First-principles data

Within r²SCAN, orthorhombic Ge2SiN4 [Imma] is found to have a ρ of 5.81 g/cm^3 and a cohesive energy of 4.90 eV per atom.
A (112)-oriented surface of orthorhombic InCuFe2Ta2HfSb2 [Imm2] (no spin) was studied in r²SCAN (remark: may be polar), where its surface formation energy equals 1.99 J/m².
Within r2SCAN+rVV10, Na3Li(C2O4)2 [P1] is found to have a shear modulus G of 21 GPa and an elastic modulus (E) of 52 GPa.
tetragonal Sr4SiSe2 [I-42d] was studied in r²SCAN, where its net spin moment equals 0.00 μ_B/atom.
A (10-1)-oriented surface of two-layer pseudowollastonite (CaSiO3) [C2/c] was studied in r2SCAN+rVV10, where its surface formation energy equals 0.93 J/m².
Within r2SCAN+rVV10, Ba2AuBi [Fm-3m] is found to have a bulk modulus K of 35 GPa.
Ga-site Ge in orthorhombic SnGaZnSb3 [Imm2] was studied in derived from HSE06, and from a hydrogen-like model (on r2SCAN+rVV10's band mass), and from the study of a defect (r2SCAN+rVV10, against HSE06's band edges), where its formation energy of ionized Ge with the Fermi level at the conduction band minimum equals 0.65 eV.
Within r²SCAN, interstitial Cu in MoTeO6 [R-3] is found to have a relaxation volume of one Cu interstitial of 7.3 Å^3 and a change in total magnetization of the cell upon insertion of one Cu atom of 0.00 Bohr magnetons.
CaAgP [P63/mmc] was studied in GGA-PBEsol, where its net spin moment equals 0.00 μ_B/atom.
Within r²SCAN, rhombohedral MgLiB15C3N12 [R-3] is found to have an enthalpy of formation of -1.06 eV per atom.
The (001) surface of Ca2Zr4C3O3 [P21/m] was studied in r²SCAN, where its surface formation energy equals 0.59 J/m².
Within r²SCAN, monoclinic Al6Ga11ZnNi18 [Pm] is found to have an enthalpy of formation of -0.47 eV per atom.
Within r2SCAN+rVV10, a (11-26)-oriented surface of rhombohedral TlCl3 [R-3c] is found to have an ionization potential (semilocal DFT) of 8.28 eV and an EA (semi-local DFT) of 6.98 eV.
A (100)-oriented surface of monoclinic AcTe3 [P2_1/m] was studied in r2SCAN+rVV10, where its E_vac − EF equals 4.86 eV.
Within HSE, tetragonal Sn2Zn3Na2S8 [P-4] is found to have a calculated direct band gap of 2.56 eV and a calculated Eg (with SOC) of 2.53 eV.
Within HSE, tetragonal Be10MgC4N2 [P-4m2] is found to have a calculated direct band gap of 2.43 eV.
Within r²SCAN, trigonal Ti2ZrC3 [P-3m1] is found to have a ρ of 5.55 g/cm^3, an energy relative to the most stable decomposition products of 61 meV atom⁻¹, a cohesive energy of 7.24 eV per atom and a density of states at the Fermi energy of 0.13 per eV per atom.
Within r²SCAN, monoclinic Sr7GdAg8SiO32As7 [Cm] (remark: the magnetic order is undecided) is found to have a net spin moment of 0.12 μ_B/atom.
orthorhombic PtCo2TlO6 [Cmcm] was studied in r²SCAN, where its ρ equals 7.16 g/cm^3, its energy relative to the most stable decomposition products equals 90 meV atom⁻¹, its cohesive energy equals 4.42 eV per atom and its density of states at the Fermi energy equals 0.11 per eV per atom.
Within band alignment (HSE06, as a correction to r2SCAN+rVV10), a (001)-oriented surface of tetragonal ThPb2O4 [I4/mmm] (against: GaAs) is found to have a HSE06 conduction band offset relative to GaAs for the most stable surface of 1.95 eV, a hole barrier height Φh from GaAs (HSE06, most stable facet) of -0.54 eV and a lower of the HSE06 electron and hole injection barriers from GaAs of -0.54 eV.
Within HSEsol, tetragonal AlK2H5 [P4/mmm] is found to have a volume per atom of 15.0 Å³ per atom.
Within HSE, orthorhombic ordered Cd0.375Zn0.625O [Pmc2_1] is found to have a calculated E_gap of 1.81 eV.
Within r2SCAN+rVV10, CuAu-ordered In0.5Al0.5As is found to have a calculated E_gap of 1.24 eV.
Within r2SCAN+rVV10, monoclinic Mn5BiPb4Te10 [C2/m] is found to have a shear modulus G of 24 GPa and an elastic modulus (E) of 63 GPa.
hexagonal Th3Cu2S7 [P6_3] was studied in HSE, where its calculated E_gap equals 1.82 eV.
Within GGA-PBEsol, orthorhombic Al2Zn4Ag5Cu [Pmm2] is found to have a net spin moment of 0.00 μ_B/atom.
Ir2Ga [C2/m] was studied in r²SCAN, where its volume per atom equals 14.1 Å³ per atom.
Within HSE, orthorhombic Ga2Li2GeS6 [Fdd2] is found to have a calculated direct band gap of 3.81 eV, a calculated Eg (with SOC) of 3.76 eV, a ρ of 2.87 g/cm^3 and an energy relative to the most stable decomposition products of 40 meV atom⁻¹. Experiment gives it a band gap of 3.72 eV (orthorhombic, 80 K) and a band gap of 3.51 eV (orthorhombic, 300 K).
LaZr4Ru3Sn [P4/nmm] was studied in r²SCAN, where its bulk modulus K equals 112 GPa.
Within HSE, orthorhombic Si7C7H4 [Amm2] is found to have a calculated direct band gap of 2.76 eV.
rhombohedral CdBi2O4 [R-3m] was studied in r2SCAN+rVV10, where its ρ equals 7.92 g/cm^3, its energy relative to the most stable decomposition products equals 168 meV atom⁻¹ and its cohesive energy equals 3.71 eV per atom.
Within r²SCAN, hexagonal GaOs3Sc2 [P6_3/mmc] (remark: the magnetic order is undecided) is found to have a net spin moment of 0.13 μ_B/atom.